First-principles data

Crystal & Symmetry & Functional & Remark & Ca$_{3}$Tl$_{4}$Al$_{2}$–Mg$_{3}$Tl$_{4}$Al$_{2}$ mixing energy (C2/m endmembers as reference) [meV atom⁻¹] \\
\hline
Ca$_{2}$MgTl$_{4}$Al$_{2}$ & No. 12 & r²SCAN+rVV10 & doubtful: the cell and its end members may not have kept one structure & -17.35 \\